First-principles data

Q: What does r2SCAN ΔSCF on r2SCAN+rVV10 geometries give for a surface O atom (bonded to 2 Hf, and to Hf of the adsorbate; 0.7 Å below the adsorbate-free surface's top heavy atom) beside the adsorbed product of the step O-H* + O-Hf(OtBu)3* → (O)2Hf(OtBu)2* + tBuOH (earlier: Hf(OtBu)4 binds at O-H and loses OtBu as tBuOH) on hydroxylated m-HfO<sub>2</sub>(-111) slab with 2.3 singly coordinated and 2.3 bridge-bonded OH groups per nm² of surface (θ = 0.76 nm⁻²) (remark: its lab check passed, but had no case like this; the product may have lower forms)?
A: The O 1s core ionization energy (relative to the vacuum level of the surface with no adsorbate, calibrated using one experimental peak) is 535.13 eV, the O 1s binding energy shift relative to the substrate peak is -0.07 eV, the O 1s initial-state shift vs. the substrate line is -0.16 eV and the O 1s XPS shift due to final-state effects, measured from the substrate's own peak is 0.09 eV.

Task: estimate the G0W0@r2SCAN + r2SCAN+rVV10 relaxation energies result for interstitial Ni in cristobalite-like GeSe2 (I-42d) (remark: a lower state may be missing; less sure for a partly filled d or f shell; not converged with the cell's size; not checked against measurements).
Answer: charge-state transition level (0/+1) referenced to the VBM 1.60 eV

Task: estimate the r2SCAN result for a Ga vacancy near the interface of amorphous Al<sub>2</sub>O<sub>3</sub> on amorphous InGaZnO<sub>4</sub> (2.2 Å from interface 1 on the amorphous InGaZnO<sub>4</sub> side) (remark: one site in one model; a metastable level in HSE06; the glass itself may hold the carrier; includes a wider rearrangement of the stack; the same calculation in HSE06 missed its lab check).
Answer: E<sub>t</sub> − E<sub>v</sub> (+3/+2), a-InGaZnO<sub>4</sub> 0.21 eV and E<sub>t</sub> − E<sub>v</sub> (+2/+1), a-InGaZnO<sub>4</sub> 0.02 eV

Q: What does ωB97M-V//r2SCAN+rVV10 give for the reaction O-ZnCl* + H → O-Zn* + HCl (ligand's removal by a hydrogen atom; following O-H* + ZnCl2 → O-ZnCl* + HCl; the grafted Zn is bonded to one O and one OH of the surface) on α-cristobalite SiO2(101) with 4.9 single silanols per nm² (1.63 nm² cell) (remark: not checked against measurements)?
A: The E<sub>TS</sub> relative to separated reactants is 0.69 eV, the reverse barrier height with respect to the products in their adsorbed state is 0.84 eV and the maximum uphill energy along the full pathway through desorption, from any state to any later one is 0.69 eV.

Q: What does r2SCAN give for B diffusion along the Σ5 (001) twist grain boundary in fcc Ir (remark: this method missed its lab check)?
A: The interstitial B E<sub>m</sub> ∥ [-130] is 1.81 eV.

Q: What does r2SCAN+rVV10 give for a vacuum-separated ZrO<sub>2</sub> (001) slab containing 6 cation layers and constructed from the monoclinic structure (space group P21/c) (2×1 cell, bare faces, 1 tantalum in place of zirconium and 1 nitrogen in place of oxygen per 54 Å² cell, dopants in the second cation layer) (remark: not checked against measurements)?
A: The min. Ta–N dist. is 1.91 Å and the avg. bond-vector change (far from dopants) is 0.02 Å.

Task: estimate the rev-vdW-DF2//r2SCAN+rVV10 result for Ge(100)-(2×1) with one OH and one H on each dimer (OH all on the same side of the row) and adsorbed SiHCl<sub>3</sub> (molecularly adsorbed at 0.78 per nm²) (remark: not checked against measurements; at best metastable, as a reacted form is lower in r2SCAN+rVV10).
Answer: binding energy to the surface (negative if bound) -0.45 eV

Q: What does PBEsol ΔSCF on HSE06 geometries give for a Si atom (bonded to 3 O at 1.61 to 1.62 Å and 1 Cl at 2.00 Å; bonded to the added Cl; 5.6 Å into the amorphous SiO2 from the other interface) at a Si dangling bond (backed by three O) with added Cl (charge 0; 5.7 Å into the amorphous SiO2 from the interface) in a stack of nitrided SiO2 on Si(001) (remark: atoms' shifts narrowly missed their lab check; one small model of the interface; the frozen core made Si's shifts 12% too large in test molecules)?
A: The defect-induced shift in the Si 2p binding energy of the same atom is 0.69 eV, the Si 2p core-level shift in the initial-state approximation, with respect to the same atom in the absence of the defect is 0.83 eV and the final-state (screening) contribution to the Si 2p binding energy shift relative to the same atom in the defect-free structure is -0.14 eV.

Task: estimate the rev-vdW-DF2 result for the reaction Mo(N(CH3)2)4* → Mo(CH3NCH2)(N(CH3)2)3* + H* on Si-terminated tetragonal MoSi2(112) precovered with 4.8 I per nm² (slab area 1.65 × 10⁻¹⁴ cm² per cell) (remark: the layer rearranges into a higher form than its reference, and a lower one may exist).
Answer: C–H distance in the transition state, breaking bond 1.69 Å, absolute value of the transition-state imaginary frequency, frozen slab 403 1/cm, net Bader charge on the adsorbate in the activated complex 0.33 e and ZPE correction to E<sub>a</sub>,fwd -0.15 eV

Task: estimate the DD-PBE0 on HSE06 geometries result for a La-on-Zr substitution next to a Ti-on-Zr substitution (La<sub>Zr</sub>–Ti<sub>Zr</sub>) in monoclinic ZrO<sub>2</sub> (P2<sub>1</sub>/c) (charge -2, spin 1/2, about C1 symmetry, nucleus: Ti with 7 O at 1.92 to 2.66 Å, part of the defect and with the most spin) (remark: transition-metal guests' couplings missed their lab check; much of the isotropic part may be the PAW potential's error; the orbital term is left out, and may be large).
Answer: ⁴⁷Ti Fermi contact term a<sub>iso</sub> 43.3 MHz

Task: estimate the RPBE//rev-vdW-DF2 result for MoCpN adsorbed on Mo(110) precovered with 10.7 O per nm² (1.12 nm² cell) (remark: the same calculation in rev-vdW-DF2 missed its lab check on clean surfaces; the layer has a lower arrangement that the search missed).
Answer: formation energy ΔE<sub>f</sub> with respect to solid molybdenum and gaseous CH<sub>4</sub>, NH<sub>3</sub> and H<sub>2</sub> 5.84 eV

Q: What does ωB97M-V//ωB97X-D3(BJ) give for the gas-phase dissociative ionization e⁻ + V(NHMe)4 → V(NHMe)3⁺ + NHMe + 2 e⁻ (remark: not checked against measurements)?
A: The 0 K thermochemical limit for the reaction is 9.39 eV.